Mo₃SeS₅, freestanding sheet by DFT-PBE (remark: doubtful: the cell and its end members may not have kept one structure) => mixing enthalpy ΔH_mix with respect to MoSe₂ and MoS₂ in the same 2D structure 0.078 meV per atom